[HSE06 (relaxed in HSE06)] nitrogen substituting for oxygen in amorphous gallium zinc oxide with Ga:Zn = 5:1 (remark: a learned potential made the glass; not checked against measurements, and a related check on crystals missed; the sites that gave a value needn't be typical): standard deviation over sites of the reaction energy for filling the O vacancy from ½N₂ (charge +2 when empty, -1 when filled, Fermi level at the CBM) = 0.70 eV